Calculated properties

r²SCAN on r²SCAN+rVV10 geometries predicts that a surface W atom (bonded to H and 10 W, and to C and Pt of the adsorbate; 0.1 Å above the adsorbate-free surface's top heavy atom) beside reacted Pt(MeCp)Me3 (split into C8H13Pt (on W) and CH3 (on W)) on pristine tungsten (110) substrate (at a coverage of 0.88/nm²) (remark: other products may be lower) has a Bader charge on W in the ground state of 0.23 e and a Bader atomic charge q(W) in the core-hole final state, hole charge counted of -0.35 e.